{"formula": "Fe₂PtNi", "sg": "Pmmm", "xc": "revPBE", "magnetization M [Bohr magnetons per atom]": 1.60}
{"formula": "Ca2FeCoO5", "sg": "Cc", "xc": "PBE+U", "magnetization M [Bohr magnetons per atom]": 0.00}
{"formula": "MnCo₃PbGa₃", "sg": "R3", "case": "+1% biaxial strain parallel to (0001)", "xc": "PW91", "magnetization M [Bohr magnetons per atom]": 0.62}
{"formula": "AgLiMnS₂", "sg": "I4̄m2", "xc": "DFT-PBEsol", "remark": "not the ground state", "magnetization M [Bohr magnetons per atom]": 0.93}
{"formula": "Co₂PdNi₂", "sg": "R3̄m", "case": "+1% biaxial strain parallel to (0001)", "xc": "DFT-PBE", "magnetization M [Bohr magnetons per atom]": 1.04}
{"formula": "Au₂Ni₂In", "sg": "P3m1", "xc": "DFT-PBEsol", "magnetization M [Bohr magnetons per atom]": 0.14}
{"formula": "Mn₃Rh₃Sn₂", "sg": "P4mm", "case": "in the Mn₃Fe₃Sn₂ lattice", "xc": "LDA (VWN)", "magnetization M [Bohr magnetons per atom]": 0.85}
{"formula": "NiBr2", "sg": "R-3m", "case": "+2.4% biaxial strain in the (0001) plane", "xc": "r²SCAN+rVV10", "magnetization M [Bohr magnetons per atom]": 0.67}
{"formula": "Sr₃Ru₂O₇", "sg": "I4/mmm", "xc": "rev-vdW-DF2", "magnetization M [Bohr magnetons per atom]": 0.32}
{"formula": "CoFe", "sg": "P6̄m2", "case": "-0.5% biaxial strain parallel to (0001)", "xc": "DFT-r2SCAN", "magnetization M [Bohr magnetons per atom]": 2.32, "experimental value": "unstrained CoFe (Pm-3m): saturation moment per atom = 2.5 μB (0 K)"}
{"formula": "Al₃V₂As₃", "sg": "R32", "case": "ferromagnetic", "xc": "MS2", "magnetization M [Bohr magnetons per atom]": 0.38}
{"formula": "Li₃CoAl₉Si₅", "sg": "P6̄2m", "xc": "DFT-PBE", "magnetization M [Bohr magnetons per atom]": 0.00}
{"formula": "RbGd₂Si₄", "sg": "Ima2", "xc": "PBE+U", "magnetization M [Bohr magnetons per atom]": 2.11}
{"formula": "TiVCN", "sg": "P3m1", "xc": "LDA (VWN)", "magnetization M [Bohr magnetons per atom]": 0.00}
{"formula": "MnFeAs", "sg": "P-62m", "case": "-0.75% biaxial strain in the (10-10) plane", "xc": "DFT-PBE", "magnetization M [Bohr magnetons per atom]": 1.48}
{"formula": "NbCr₄C₅", "sg": "R3̄m", "xc": "DFT-PBEsol", "magnetization M [Bohr magnetons per atom]": 0.47}
{"formula": "YBiCr₂O₆", "sg": "R3", "xc": "WC", "magnetization M [Bohr magnetons per atom]": 0.60}
{"formula": "TiSiCSn", "sg": "R3m", "xc": "SCAN", "magnetization M [Bohr magnetons per atom]": 0.13}
{"formula": "PtAgCuNi", "sg": "Pmmm", "case": "in the PtAgCuAl lattice", "xc": "DFT-r2SCAN", "magnetization M [Bohr magnetons per atom]": 0.18}
{"formula": "orthorhombic GdScO₃", "case": "+2% biaxial strain parallel to (001)", "xc": "LAK", "magnetization M [Bohr magnetons per atom]": 1.40}
{"formula": "Co₂Ge", "sg": "Pnma", "xc": "DFT-r2SCAN", "magnetization M [Bohr magnetons per atom]": 0.58}
{"formula": "Cs₂MnTe₂", "sg": "Ibam", "xc": "TASK", "magnetization M [Bohr magnetons per atom]": 1.00}
{"formula": "TiTe₂", "sg": "Pa3̄", "xc": "DFT-r2SCAN", "magnetization M [Bohr magnetons per atom]": 0.66}
{"formula": "V₃WO₈", "sg": "P2/m", "xc": "DFT-PBE", "magnetization M [Bohr magnetons per atom]": 0.35}
{"formula": "CuSnF₆", "sg": "R3̄", "case": "under uniaxial strain of +2% in the [0001] direction", "xc": "DFT-PBE", "magnetization M [Bohr magnetons per atom]": 0.12}
{"formula": "Ba₃Fe₂O₅F₂", "sg": "I4/mmm", "xc": "PBE+U", "magnetization M [Bohr magnetons per atom]": 0.00}
{"formula": "VMoSSe3", "sg": "P3m1", "case": "on the lattice of WMoSSe3", "xc": "DFT-PBE", "magnetization M [Bohr magnetons per atom]": 0.16}
{"formula": "Ta₄OsFe₂Ir", "sg": "R3̄m", "case": "under uniaxial strain of -2.4% in the [0001] direction", "xc": "PW91", "magnetization M [Bohr magnetons per atom]": 0.45}
{"formula": "Li₂MnO₂F", "sg": "Cc", "case": "+2% biaxial strain parallel to (001)", "xc": "DFT-PBEsol", "magnetization M [Bohr magnetons per atom]": 0.67}
{"formula": "Co₂FeCd", "sg": "Fm3̄m", "xc": "revPBE", "magnetization M [Bohr magnetons per atom]": 1.39}
{"formula": "M′-NdTaO₄", "case": "-1% biaxial strain parallel to (010)", "xc": "DFT-PBEsol", "magnetization M [Bohr magnetons per atom]": 0.50}
{"formula": "FeMnCdPb", "sg": "P4mm", "xc": "DFT (LDA)", "magnetization M [Bohr magnetons per atom]": 1.45}